First-principles data

Formula; Space group; System; Theory; Result
Ba₂TbNbO₆; I4/m, #87; (100) slab, film 11.9 angstroms in thickness; HSE06; highest spin magnetic moment among all atomic sites 5.875 μ_B
Zr2Rh2In; P4/mbm; -; PET-OMat-S (machine-learned potential); lowest ω_opt(Γ) (< 0 if imaginary) 55.47 cm^-1